Calculated properties

Compound & Symmetry & Case & Method & Remark & Surface energy γ [J/m^2] \\
\hline
V$_{2}$Ir$_{3}$Al & P4/mmm, No. 123 & (110) surface, 3.9 Å film & r2SCAN & - & 2.88 \\
magnesium zirconate (MgZrO$_{3}$) & R-3, No. 148 & (11-20) surface, 8.0 Å film & r²SCAN+SOC & doubtful: it includes the strain energy of another functional's geometry & 1.67 \\